DFT results

half-Heusler LiMgAs was studied in r2SCAN+rVV10, where its D_calc equals 3.03 g/cc, its formation energy with respect to competing phases equals -90 meV atom⁻¹ and its cohesive energy (E_coh) equals 3.05 eV per atom.